Computed values

We ran PBE0-D3(BJ)/SMD//B3LYP-D4 on H3PO4-mediated Si–O bond hydrolysis in Si(OH)3–OSi(OH)3 (SiO2 cluster model) in water (associative attack at 1 molar etchant, with 3 more water molecules included explicitly) (remark: this method missed its lab check; a structure keeps a stray imaginary mode) and found that its Gibbs free energy of the second intermediate (adduct) relative to the separated reactants at 25 °C is 78.1 kJ/mol.